When wurtzite-type ZnO with magnesium substituted on 66.7% of the cation sites ((0001) growth plane, +2% biaxial strain, one quasi-random Mg<sub>32</sub>Zn<sub>16</sub>O<sub>48</sub> simulation cell, free of domain walls) is calculated with r2SCAN+rVV10 (remark: not checked against measurements), the piezoelectric constant e33 is 2.35 C/m², the piezoelectric constant e31 is -0.68 C/m², the piezoelectric constant e15 is -0.33 C/m² and the piezoelectric constant e31,f of a clamped film is -3.35 C/m².

We ran r2SCAN+rVV10 on calcium- and hafnium-codoped wurtzite GaN, with 4.17% and 4.17% of cation sites occupied, respectively (σ = 0, monodomain, single SQS configuration, Ga<sub>44</sub>Ca<sub>2</sub>Hf<sub>2</sub>N<sub>48</sub>) (remark: not checked against measurements) and found that its piezoelectric constant e33 is 0.99 C/m², its piezoelectric constant e31 is -0.46 C/m², its piezoelectric constant e15 is -0.31 C/m² and its piezoelectric constant e31,f of a clamped film is -0.77 C/m².